Calculated properties

At the r2SCAN+rVV10 level, MoCl5 adsorbed on a full inhibitor layer of acetic acid (bound by AcOH + OH* → C2H3O2* + H2O; 3.4 per nm²), less one molecule per cell, on amorphous SiO2 with 4.1×10¹⁴ OH/cm² (supercell area of 1.45 nm²) (remark: one patch of a glass that a learned potential made; the slab has a lower form) shows a shortest distance from the molecule's Mo to an inhibitor's O of 2.14 Å, a height of the precursor's Mo above the undisturbed layer's top heavy atom of 0.5 Å and a net Bader charge of the adsorbed molecule of -0.11 e.

At the r2SCAN+rVV10 level, MoO2Cl2 adsorbed on a full inhibitor layer of methanesulfonic acid (bound by MeSO3H + OH* → CH3SO3* + H2O; 3.6 per nm²), less one molecule per cell, on amorphous Al2O3 with 7.2×10¹⁴ OH/cm² (supercell area of 1.11 nm²) (remark: one patch of a glass that a learned potential made; the slab has a lower form) shows a shortest distance from the molecule's Mo to an inhibitor's O of 2.16 Å, a shortest distance from the molecule's O to the surface's Al of 1.96 Å, a height of the precursor's Mo above the undisturbed layer's top heavy atom of -1.4 Å and a net Bader charge of the adsorbed molecule of -0.17 e.